With DFT (r2SCAN), we obtain for CeRu3Si2 [P6/mmm] a bulk modulus of 181 GPa.

With DFT (r2SCAN), we obtain for ATO-type AlPO₄ a bulk modulus of 18.5 GPa. Measurements on AlPO4 (berlinite, P3121) find a bulk modulus of 36 GPa (single crystal, isothermal, K' assumed 4, diamond anvil cell XRD).

Calculations on Zr₄NbRu₅ [P4/mmm, no. 123] with DFT (r2SCAN) yield a bulk modulus of 200 GPa.

With DFT (r2SCAN), we obtain for RhIr₃Si₄ [Pm, no. 6] a bulk modulus of 222 GPa.

With DFT (r2SCAN), we obtain for Sr12Al14O33 [I-4] a bulk modulus of 97.4 GPa.

Calculations on FePd₃Sb₈ [R3̄, no. 148] with DFT (r2SCAN) yield a bulk modulus of 81.1 GPa.

With DFT (r2SCAN), we obtain for InMoO4F [C2/m] a bulk modulus of 18.8 GPa.

Calculations on Th₂O(PO₄)₂ [Cmce, no. 64] with DFT (r2SCAN) yield a bulk modulus of 131 GPa.